Mo4/Ag(111), best structure from the search, no reaction with the substrate | GGA-PBEsol (remark: the same calculation in r2SCAN+rVV10 missed its lab check; rests on an intact structure that is metastable against reacting with the surface) | average adatom–adatom binding energy per atom of the cluster, isolated-adatom reference (positive = attractive): 2.37 eV | reaction energy for cluster(N) → cluster(N−1) + isolated adatom, all adsorbed: 2.90 eV | per-atom energy with the bulk metal as zero: 2.51 eV | binding energy per atom relative to free atoms (positive = bound): 4.61 eV | dissociation energy into adsorbed 2-atom and 2-atom clusters: 1.97 eV